Calculated properties

Formula & Symmetry & System & Method & Remark & Result \\
\hline
Mg$_{2}$CdZnSe$_{4}$ & I$\bar{4}$2m, No. 121 & Va$_\text{Zn}$, at the defect's most favorable μ limit & r²SCAN+rVV10 with HSE06 band edges & further charges may be stable & formation energy ΔE$_{f}$ with the Fermi level at the center of the bandgap 1.78 eV \\
BaBiO(BO$_{3}$) & Pnma, No. 62 & (0 0 1) face, Ba-terminated, with 2 O beneath, from the bulk band edges & r2SCAN & - & conduction band minimum below the vacuum level 0.8 eV \\
InGaZnO4 & P2/m & Si on Ga's site next to interstitial F, an ordered alloy & PBE0 & Si_Ga–F_i can rearrange into a lower defect; F_i can rearrange into a lower defect & binding energy E$_{b}$ for Si$_\text{Ga}$ (q = +1) + F$_\text{i}$ (q = 0) ⇌ (Si$_\text{Ga}$-F$_\text{i}$) (q = +1) (positive means attraction) 0.02 eV \\
Ag$_{2}$PdF$_{4}$ & I4/mmm, No. 139 & (3 0 1) face, terminated by 2 F (out of AgF$_{2}$), with Ag (out of AgF$_{2}$) and Pd beneath, from the bulk band edges & HSE06 & - & conduction band minimum below the vacuum level 4.7 eV \\
4H-carborundum & - & Te$_\text{C}$, 2a site, fractional coordinates 0, 0, 0.19, growth limit where the defect forms most readily & r²SCAN with HSE06 band edges & - & E$_{f}$(q = +2, E$_{F}$ = E$_{VBM}$) 3.37 eV \\
AgFe2Mo3O12 & P-1 & - & r²SCAN+U & - & total magnetic moment per atom 0.0 μB/atom \\
α-strontium monoaluminate & - & Mg$_\text{Al}$, crystallographic site 2a located at 0.29, 0.66, 0.81 & r²SCAN with HSE06 band edges & - & N$_{unpaired}$ (q = 0) 1; N$_{unpaired}$ (q = -1) 0.00 \\
Yb$_{2}$Pb & P6$_{3}$/mmc, No. 194 & (10$\bar{1}$0) face, terminated by a half layer of Yb, with YbPb beneath & r2SCAN & - & direction-averaged surface stress (tensile positive) 0.5 N/m \\
TiNbFe$_{4}$ & F$\bar{4}$3m, No. 216 & (1 1 0) face, terminated by a half layer of Fe, with TiNbFe$_{2}$ beneath & r2SCAN & - & work function Φ 4.1 eV \\
rock-salt MnN & Fm-3m & dilute Cu solute & r2SCAN & it replaces Mn & ΔH$_{soln}$ (at solute saturation) 1.86 eV; volume difference relative to the pure host -1.2 Å³ per solute atom; impurity moment μ$_{imp}$ 0.3 Bohr magnetons \\
Ag$_{2}$Al$_{2}$Se$_{3}$S & C2, No. 5 & F$_\text{Se}$, crystallographic site 2a located at 0, 0.71, 0 & r²SCAN with HSE06 band edges & - & (+/-) transition level above the valence band 1.83 eV; (+/-) transition level below the conduction band 0.67 eV \\
chalcopyrite ZnGeP2 & I-42d & Ge on Zn's site & r²SCAN with HSE06 band edges & - & (2+/+) double donor level above the valence band 1.09 eV; (2+/+) double donor level below the conduction band 0.80 eV; (+/0) donor level above the valence band 1.38 eV; (+/0) donor level below the conduction band 0.51 eV \\
α-quartz germanium oxide & - & fluorine hopping between interstitial positions, 1+ charge state & HSE06 & this method missed its lab check & migration barrier along [0 0 1] 1.46 eV \\
cadmium pyroborate (Cd$_{2}$B$_{2}$O$_{5}$) & P$\bar{1}$, No. 2 & Si$_\text{B}$, Wyckoff position 2i (0.33, 0.33, 0.66) & r²SCAN with HSE06 band edges & - & (+/-) transition level above the valence band 3.97 eV; (+/-) transition level below the conduction band 0.39 eV \\
hexagonal lanthanum(III) oxide & - & (H$_\text{i}$ + Si$_\text{La}$) complex & PBE0 & - & (2+/0) transition level above the valence band 3.93 eV; (0/2-) transition level above the valence band 5.12 eV \\
orthorhombic CrLaO3(001) surface & Pnma & 2 O termination above O & r²SCAN+U & - & surface formation energy 1.6 J/m^2 \\
Bi$_{6}$MgNb$_{3}$O$_{18}$ & P1, No. 1 & (1 0 0) face, O-terminated, with Bi, O and NbO$_{2}$ beneath, from the bulk band edges & r2SCAN & - & ionization potential (IP) 6.5 eV \\
ScTiN2 & P4/mmm & (110) surface, ending in ScTiN2 over ScTiN2 & r2SCAN & - & displacement of surface titanium atoms away from the middle of the slab -0.20 Å; displacement of surface nitrogen atoms away from the middle of the slab -0.02 Å; displacement of surface scandium atoms away from the middle of the slab 0.02 Å \\
Zn$_{2}$TeSe & P3m1, No. 156 & (10$\bar{1}$0) face, ZnTe-terminated, with ZnSe beneath, from the bulk band edges & HSE06 & - & conduction band minimum below the vacuum level 4.1 eV \\
SrCa5O6 & C2/m & Li on Ca's site, site 4h at 0 0.17 0.5, in the growth that favours it most & r²SCAN with HSE06 band edges & further charges may be stable & E$_{f}$(q = +1, E$_{F}$ = E$_{VBM}$) 2.25 eV; E$_{f}$(q = 0, E$_{F}$ = E$_{VBM}$) 1.57 eV; E$_{f}$(q = -1, E$_{F}$ = E$_{VBM}$) 2.50 eV \\
KAuS$_{5}$ & Ibam, No. 72 & (0 1 0) face, S-terminated, with 2 S and AuS$_{2}$ beneath, from the bulk band edges & r2SCAN & - & ionization potential (IP) 6.1 eV \\
TaGe2 & P6222 & (0001) surface, ending in TaGe2 over TaGe2 & r2SCAN & - & direction-averaged surface stress (tensile positive) 3.2 N/m \\
BiInTe$_{2}$ & R3m, No. 160 & Sn$_\text{Bi}$, at the defect's most favorable μ limit & r²SCAN+rVV10 with HSE06 band edges & The perfect crystal gains by a distortion that a defect or a carrier set off in another calculation, so it is probably unstable at 0 K, and these numbers are for the undistorted form & formation energy ΔE$_{f}$ with the Fermi level at the center of the bandgap -0.10 eV \\
zircon-type holmium(III) arsenate & - & As$_\text{i}$ & r²SCAN with HSE06 band edges & - & no-phonon line energy for electron trapping by the defect in charge state +3 3.69 eV; relaxation energy E$_{rel}$ (electron capture, initial charge +3) 2.56 eV; photoluminescence peak energy for radiative recombination of a conduction-band electron with the defect in charge state +3 1.13 eV; PL band width W(300 K) for electron capture by the +3 state 0.91 eV \\
cubic PrRh3B & Pm-3m & (110) face, terminated by half a layer of Rh, with PrRhB beneath & r2SCAN & - & surface formation energy 2.0 J/m^2 \\
La3YO6 & R-3 & La migration by the interstitial mechanism, charge: 3, path: the easiest & HSE06 on a learned potential's paths & - & migration barrier 1.36 eV \\
CaCu2O4 & I41/a & interstitial H & HSE06 & - & (+/0) donor level above the valence band 1.67 eV; (+/0) donor level below the conduction band 0.60 eV \\
Sn$_{2}$TeS$_{3}$ & C2/m, No. 12 & Va$_\text{Sn}$, 4i site at (0.25, 0, 0.5), under the growth conditions most favorable for the defect & r²SCAN+rVV10 with HSE06 band edges & - & E$_{f}$(q = +4, E$_{F}$ = E$_{VBM}$) 1.36 eV; E$_{f}$(q = +3, E$_{F}$ = E$_{VBM}$) 1.27 eV; E$_{f}$(q = +2, E$_{F}$ = E$_{VBM}$) 0.49 eV; E$_{f}$(q = +1, E$_{F}$ = E$_{VBM}$) 1.09 eV; E$_{f}$(q = 0, E$_{F}$ = E$_{VBM}$) 2.04 eV; E$_{f}$(q = -1, E$_{F}$ = E$_{VBM}$) 3.36 eV \\
GaAl$_{4}$Sb$_{5}$ & Imm2, No. 44 & Si$_\text{Ga}$, at the defect's most favorable μ limit & r²SCAN+rVV10 with HSE06 band edges & - & E$_{f}$(q = +1, E$_{F}$ = E$_{VBM}$) 0.10 eV; E$_{f}$(q = 0, E$_{F}$ = E$_{VBM}$) 1.61 eV; E$_{f}$(q = -1, E$_{F}$ = E$_{VBM}$) 2.85 eV; E$_{f}$(q = -2, E$_{F}$ = E$_{VBM}$) 4.98 eV \\
Ag$_{2}$Te$_{4}$O$_{11}$ & P$\bar{1}$, No. 2 & (0 0 1) face, Ag-terminated, with a half layer of Te and O beneath, from the bulk band edges & r2SCAN & - & ionization potential (IP) 5.0 eV \\
Sr$_{3}$Cu$_{2}$O$_{5}$ & Immm, No. 71 & (1 1 0) face, terminated by 2 O, with Sr$_{3}$Cu$_{2}$O$_{3}$ beneath, from the bulk band edges & HSE06 & - & conduction band minimum below the vacuum level 3.1 eV \\
orthorhombic yttrium(III) fluoride & Pnma, No. 62 & germanium hopping between interstitial positions, 4+ charge state & HSE06 & - & migration barrier along [0 1 0] 1.91 eV \\